amorphous oxide of Ga and Zn in the atomic ratio 1:2, O atom (bonded to 1 Ga and 3 Zn; 2.99 Å from the defect) at an O vacancy (charge 0; the missing O was bonded to 1 Ga and 3 Zn; nearest metals Zn at 1.5 Å, Ga at 1.7 Å, Zn at 2.2 Å, Zn at 2.2 Å and Zn at 3.3 Å); HSE06 on r2SCAN geometries (remark: such values missed their lab check; a learned potential made the glass; the sign means little, as η is near 1); oxygen-17 quadrupolar coupling C_Q: 1.65 MHz
Si (space group Fd-3m), Ge interstitial at the perfect screw (0°) dislocation, Burgers vector 1/2⟨110⟩, line along ⟨110⟩, core structure: glide set, reconstructed with a double period, one defect per 15.4 Å of line; r²SCAN (remark: this method missed its lab check); binding energy to the dislocation (positive = attractive) at a Fermi level 0.21 eV above the VBM: 2.43 eV; binding energy to the dislocation (positive = attractive) at a Fermi level 0.57 eV above the VBM: 2.89 eV